HSE06 hybrid DFT run on nearest-neighbor O_S–O_S pair on opposite sides of a free-standing 2H-MoS2 monolayer finished: most stable charge with Fermi level in mid gap = 0.00 e, only stable charge = 0.00 e
r2SCAN meta-GGA run on TiSi2 (Fddd), Ta on Ti's site (remark: not checked against measurements) finished: solution energy (against bulk Ta and bulk Ti) = 0.10 eV
transition-state theory on HSE06-D3(BJ)//r2SCAN+rVV10 run on a-SiO2 (4.1 OH/nm²), (1-ethyl-1,4-cyclohexadiene)(ethylbenzene)ruthenium adsorbed on a full inhibitor layer of bis(dimethylamino)dimethylsilane (bound by SiMe2(NMe2)2 + H* → SiC4H12N* + C2H7N; 2.1 per nm²), A = 1.45 nm², P = 10 Pa (remark: not checked against measurements; one patch of a glass that a learned potential made; the slab has a lower form; with estimated vibrations) finished: log10 of the equilibrium fractional coverage by the intact molecule, ignoring reactions (250 °C) = -7.1
rev-vdW-DF2 on r2SCAN+rVV10 geometries run on ZrO2 glass, one Ne atom (remark: not checked against measurements; a learned potential made the glass) finished: barrier to permeation (highest point of the easiest path through the glass, relative to the free gas, median over 5 cells) = 3.17 eV, barrier to diffusion (highest point of the easiest path through the glass, relative to the lowest site, median over 5 cells) = 2.43 eV
optB86b-vdW on r2SCAN geometries run on TiRu (No. 221), W diffusion via vacancies, occupying the Ti lattice site, associated with a missing Ti atom (remark: not checked against measurements) finished: solute-vacancy binding energy (positive if they attract) = 0.18 eV
transition-state theory on CCSD(T)//PBE0-D3(BJ) run on gas-phase reaction AlMe2(nBu) → AlHMe2 + C4H8, C4H8: 1-butene (remark: not checked against measurements) finished: log10 of the high-pressure rate constant in s⁻¹ (200 °C) = -0.7, log10 of the high-pressure rate constant in s⁻¹ (300 °C) = 1.7, log10 of the high-pressure rate constant in s⁻¹ (400 °C) = 3.5
RPBE//r2SCAN+rVV10 run on Si3N4(0001) (beta phase) with surface concentrations of 6.0 × 10¹⁴ F/cm² and 6.0 × 10¹⁴ NH/cm², reaction Si* + F* + CH4(g) → Si(CH3)* + HF(g) at a top Si atom (originally bonded to 3 N and 1 F), surface unit cell of 1.50 nm² (remark: not checked against measurements) finished: reaction energy of the ligand's uptake = 1.78 eV
r2SCAN meta-GGA run on non-crystalline In–Ga–Zn oxide with [In]:[Ga]:[Zn] = 3:2:1, O atom (bonded to 4 In; 3.88 Å from the defect) at an O vacancy holding one H (charge -1; as H on metal; the missing O was bonded to 2 In and 2 Ga; nearest metals Ga at 2.0 Å, In at 2.1 Å, In at 2.2 Å, Ga at 2.2 Å and In at 3.5 Å) (remark: such values missed their lab check; a learned potential made the glass; metals trap two of the electrons, and in HSE06 such forms are almost never as stable as charge +1) finished: quadrupole coupling C_Q of ¹⁷O = 1.65 MHz, field-gradient asymmetry η = 0.58